Calculated properties

CuZnGaSe₃ (Cm), (010)-oriented surface, film thickness 4.0 Å / HSE06 hybrid DFT / ⟨dNN⟩ 2.354 Å / film thickness measured between the outermost atomic centers 2.648 Å / min. internuclear distance 2.331 Å